When VB in No. 62 is calculated with r2SCAN meta-GGA, the heat of formation is -0.90 eV atom⁻¹. Experiment gives VB (Cmcm) a formation enthalpy of -138.49 kJ/mol (298 K). We ran optB86b-vdW on TaAl2 in No. 62 (remark: doubtful: it includes the strain energy of another functional's geometry) and found that its heat of formation is -0.26 eV atom⁻¹. We ran HSE06 hybrid DFT on Th2SnPbS6 in No. 2 (2 + 2 superlattice) and found that its heat of formation is -1.48 eV atom⁻¹. When IrGaSi in No. 10 (1 + 1 superlattice) is calculated with r2SCAN meta-GGA, the heat of formation is -0.43 eV atom⁻¹.